First-principles data

formula & space group & system & theory & remark & result \\
\hline
Al(C$_2$H$_5$)$_3$* ⟶ Al(C$_2$H$_5$)$_2$* + C$_2$H$_5$* on Al/Sc-terminated Al$_3$Sc(111) with a N(CH$_3$)$_2$ areal density of 3.4 per nm² & - & supercell area of 1.16 nm² & optB88-vdW//rev-vdW-DF2 & the same calculation in rev-vdW-DF2 missed its lab check on clean surfaces' barriers; the layer rearranges into a higher form than its reference, and a lower one may exist; any barrier to entering the layer is left out & transition-state level on the energy profile, with the gas-phase reactant as zero 0.08 eV \\
reaction SiH3N(CH3)2* → N(CH3)2* + SiH3* on Si-terminated PtSi(011) (axes b < a < c) precovered with 3.8 CH3 per nm² & - & supercell area of 1.58 nm² & RPBE//rev-vdW-DF2 & the reactant is unbound in this method, so this means little & forward activation barrier from the adsorbed reactant 0.45 eV \\
Si-I & - & Se$_{\mathrm{Si}}$–N$_{\mathrm{Si}}$ pair, charge 0, spin 1/2, about C3v symmetry, nucleus: Se with 3 Si at 2.42 to 2.43 Å, part of the defect, 2.42 Å from the atom with the most spin & HSE06 & the cell is far too small for this state; sensitive to the k-mesh & local spin population from Voronoi analysis 0.027 electrons; integrated s spin density inside the atomic PAW sphere 0.021 electrons; p-projected spin magnetization within the atom's PAW sphere -0.006 electrons; atomic d spin population ρ$_d$ (PAW sphere) 0.002 electrons \\
the reaction SiHCl3* → SiHCl2* + Cl* on Si-terminated CoSi2(111) precovered with 3.4 (EtCp) per nm² & - & 1.49 nm² cell & optB88-vdW//rev-vdW-DF2 & the same calculation in rev-vdW-DF2 missed its lab check on clean surfaces' barriers; the layer has a lower arrangement that the search missed; the barrier may be too high, as the path starts above the reactants' lowest state; the barrier may be too low, as DFT didn't follow the whole path & forward activation barrier from the adsorbed reactant 1.65 eV; transition-state level on the energy profile, with the gas-phase reactant as zero 1.07 eV \\
amorphous HfO$_2$ with 6.7 OH/nm² & - & band of the bend of OH bonded to two Hf (mixed with the symmetric Hf-O stretch of OH bonded to two Hf; the 7th highest in wavenumber of 7 such; one mode per cell) at the reacting site after the step O-HfCl3* + H2O → O-HfCl2(OH)* + HCl (earlier: HfCl4 binds at O-H and loses Cl as HCl), 1.2 nm² surface cell & PBEsol & such values missed their lab check in r2SCAN+rVV10; one small patch, and a learned potential made the glass; the product may have lower forms & ω$_{harm}$ 364 cm⁻¹ \\
NH$_2$O⁻ attack on a SiH$_3$-GeH$_3$ cluster representing SiGe with Si–Ge bond rupture in aqueous medium & - & 3 added explicit waters, c(etchant) = 1 mol/L, along the associative path & DLPNO-CCSD(T)/CBS//B3LYP-D4 plus ωB97M-V/SMD solvation & this method missed its lab check; the change with temperature is unreliable; ωB97M-V's barriers for Ge and SiGe are far above those from measured etch rates & log10(k$_{Eyring}$/s⁻¹) per bond at 80 °C with 1 mol/L etchant 4.4 \\
alpha-quartz SiO2 & P3221 & Ga on Si's site next to interstitial H, in its lowest form at each charge & HSE06 & the supercell may bias an open shell's anisotropy; not checked against measurements & change in defect formation energy at -1.5% volumetric strain under hydrostatic deformation, charge state +1, Fermi level at the VBM 27 meV; change in defect formation energy at +1.5% volumetric strain under hydrostatic deformation, charge state +1, Fermi level at the VBM -23 meV; ΔE$_{form}$ (-2% biaxial strain, (001) plane, q = +1, E$_F$ at VBM) 65 meV; ΔE$_{form}$ (+2% biaxial strain, (001) plane, q = +1, E$_F$ at VBM) -81 meV; formation energy at -1% strain under [100] uniaxial stress relative to the unstrained crystal, charge state +1, energetically most favourable orientation, Fermi level at the valence band maximum -2 meV; formation energy at +1% strain under [100] uniaxial stress relative to the unstrained crystal, charge state +1, energetically most favourable orientation, Fermi level at the valence band maximum -23 meV \\
4H-SiC(0001), with one H on each top Si atom & - & band of the antisymmetric Hf-N stretch of N bonded to two C and Hf (mixed with the rock of CH3 bonded to N; symmetric N-C stretch of CH3 bonded to N; 2 modes per cell) at the reacting site after the step Si-H* + Hf(NMe2)4 → Si-Hf(NMe2)3* + HNMe2, 1.0 nm² cell & r2SCAN+rVV10 & the product may have lower forms & ω$_{harm}$ (intensity-weighted mean) 549 cm⁻¹; harmonic band position after H → D exchange 483 cm⁻¹ \\
missing Si atom near the interface of SiO$_2$ with Si(001) (model 3) & - & 7.6 Å into the Si from interface 1, at a site bonded to 4 Si & HSE06 & one site in one model & net magnetic moment (spin only) in charge state -2 0.00 Bohr magnetons; shortest Si-Si distance across the vacancy in charge state -2 2.55 angstrom \\
clean Si(001)-2×1, with its top layer of Sb & - & reaction 2 Sb (top layer) → Sb2(g) + a dimer vacancy (desorption of a group V dimer) at the two atoms of one dimer (bare Sb and bare Sb), 2.36 nm² cell & rev-vdW-DF2//r2SCAN+rVV10 & not checked against measurements; for the first to leave a perfect terrace & overall reaction energy, products separated 4.28 eV \\
monoclinic ZrO$_2$ & P2$_1$/c, No. 14 & Ta$_{\mathrm{Zr}}$–Cl$_{\mathrm{O}}$ pair, defect charge -1, S = 1/2, O position (3 × Zr, d$_{avg}$ = 2.09 Å), ~C1 point symmetry & PBEsol on HSE06 geometries & this charge is never the stable one & summed spin population Σρ(Cl) 0.03 electrons; summed spin population Σρ(O) 0.26 electrons; summed spin population Σρ(Ta) 0.52 electrons; summed spin population Σρ(Zr) 0.19 electrons \\
clean Ir(111) single-crystal surface & - & ordered monolayer of the phosphonic acid C11H23O3P (R-PO(OH)2 → RPO3H* + ½ H2, R = undec-10-enyl), 2-molecule cell, 4.49 molecules/nm² & rev-vdW-DF2 & this kind of calculation missed its lab check & monolayer height, measured from the uncoated surface's highest atom to the molecules' highest atom with H omitted 13.8 angstrom \\